{"compound": "BeMg3STe3", "space_group": "R3m", "method": "HSE06", "incompressibility [GPa]": 47}
{"compound": "Cd3HgS4", "space_group": "R3m", "method": "r2SCAN", "remark": "without LO-TO splitting", "highest-frequency Γ mode without LO–TO splitting [cm^-1]": 294}
{"compound": "BS", "space_group": "Fmm2", "system": "on the lattice of BSe", "method": "TASK", "theoretical minimum direct band gap [eV]": 3.156}
{"compound": "TiPtAuZn", "space_group": "I-4m2", "method": "r2SCAN", "average DOS within approximately ±0.2 eV of the Fermi level [states/eV per atom]": 0.672, "Fermi velocity averaged over the Fermi surface [10⁵ m/s]": 4.477, "unscreened plasma energy averaged over polarisation directions [eV]": 4.987, "Drude ħω_p (c-axis component) [eV]": 4.974, "product of resistivity and electron mean free path, averaged over directions [10⁻¹⁶ Ω m²]": 9.799, "basal-plane ρλ [10⁻¹⁶ Ω m²]": 9.774}
{"compound": "SnAg2Au", "space_group": "P4/mmm", "method": "N12", "remark": "without LO-TO splitting", "highest-frequency Γ mode without LO–TO splitting [cm^-1]": 149}
{"compound": "In2CuAuTe4", "space_group": "I-42m", "method": "WC", "V/N [Å³/atom]": 30.9}
{"compound": "Al5P3As2", "space_group": "Imm2", "method": "r2SCAN", "frequency of the lowest Γ-point optical mode (negative values denote imaginary frequencies) [cm^-1]": 86.62, "mean κ_lat (T = 300 K) [W m-1 K-1]": 45.16, "κl,avg (300 K, no isotope scattering) [W m-1 K-1]": 45.16}
{"compound": "IrAgNiCo", "space_group": "Pmm2", "system": "+0.5% uniaxial strain along [010]", "method": "r2SCAN", "lattice parameter a [angstrom]": 2.703, "unit cell dimension b [angstrom]": 4.237, "cell length c [angstrom]": 4.791, "calculated density [g/cm^3]": 12.64, "average nearest-neighbour interatomic distance [angstrom]": 2.551, "smallest first-neighbour distance of nickel [angstrom]": 2.473}
{"compound": "CdScCsCl6", "space_group": "P312", "method": "LDA", "frequency of the lowest Γ-point optical mode (negative values denote imaginary frequencies) [cm^-1]": 33.25}
{"compound": "AgHg2GaTe4", "space_group": "I-42m", "system": "-2.4% biaxial strain in the (001) plane", "method": "PBEsol+D3", "V/N [Å³/atom]": 30.6}
{"compound": "IrScLa", "space_group": "P4/nmm", "method": "PET-MAD-S 1.6 (machine-learned potential)", "remark": "doubtful: it relaxed to a cell whose proportions differ from the given one's by over 8%", "frequency of the lowest Γ-point optical mode (negative values denote imaginary frequencies) [cm^-1]": 27.89}
{"compound": "ZnAgPd2", "space_group": "P4/mmm", "method": "HSE06", "remark": "without LO-TO splitting", "highest-frequency Γ mode without LO–TO splitting [cm^-1]": 207}
{"compound": "MgMnPt2", "space_group": "Cmmm", "method": "MACE-MPA-0 (machine-learned potential)", "maximum phonon frequency at Γ (simulation cell) [cm^-1]": 301.0}
{"compound": "Mg2Sb2Se3SI2", "space_group": "Cm", "method": "HSE06", "remark": "doubtful: it includes the strain energy of another functional's geometry", "enthalpy of mixing ΔH_mix from the C2/m end members MgSbSe2I and MgSbS2I [meV atom⁻¹]": 0.707}
{"compound": "SiCN2", "space_group": "Pmn21", "method": "PBEsol+D3", "electron effective mass [m_0]": 0.60}
{"compound": "InBaAs", "space_group": "P3m1", "system": "on the lattice of BaInSb", "method": "HSE06", "theoretical minimum direct band gap [eV]": 1.052}
{"compound": "Ti2In2O7", "space_group": "C2/m", "system": "-2% biaxial strain in the (001) plane", "method": "HLE17", "theoretical minimum direct band gap [eV]": 3.504}
{"compound": "PtAg", "space_group": "P4/nmm", "system": "2 + 2 superlattice", "method": "MS-B86bl", "V/N [Å³/atom]": 15.9}
{"compound": "AgW2Ta2", "space_group": "I4/mmm", "method": "r2SCAN", "theoretical VBM–CBM gap [eV]": 0.00}
{"compound": "famatinite Cu3SbS4", "system": "-2% uniaxial strain along [100]", "method": "PBEsol", "average DOS within approximately ±0.2 eV of the Fermi level [states/eV per atom]": 0.262, "strain energy per atom [meV atom⁻¹]": 1.144, "longitudinal stress in uniaxial tension (+) or compression (−) [GPa]": -0.964}
{"compound": "LiInTe2", "space_group": "P-3m1", "system": "+0.75% uniaxial strain along [11-20]", "method": "HSE06", "theoretical minimum direct band gap [eV]": 1.512, "strain energy per atom [meV atom⁻¹]": 0.234, "longitudinal stress in uniaxial tension (+) or compression (−) [GPa]": 0.368, "lab value": "unstrained LiInTe2 (chalcopyrite, I-42d): band gap 1.46 eV"}
{"compound": "InAgLi2", "space_group": "F-43m", "method": "r2SCAN", "room-temperature resistivity [micro-ohm cm]": 8.0}
{"compound": "InCrHf2", "space_group": "P4/mmm", "system": "+2.4% uniaxial strain along [100]", "method": "HSE06", "average DOS within approximately ±0.2 eV of the Fermi level [states/eV per atom]": 0.365, "Fermi velocity averaged over the Fermi surface [10⁵ m/s]": 4.605, "strain energy per atom [meV atom⁻¹]": 5.887, "longitudinal stress in uniaxial tension (+) or compression (−) [GPa]": 3.974}
{"compound": "In3ZrHf2Mg6", "space_group": "C2/m", "system": "at 6 GPa", "method": "r2SCAN", "lattice parameter a [angstrom]": 10.61, "unit cell dimension b [angstrom]": 5.996, "cell length c [angstrom]": 7.423, "calculated density [g/cm^3]": 6.602, "average nearest-neighbour interatomic distance [angstrom]": 2.996, "smallest first-neighbour distance of hafnium [angstrom]": 2.994}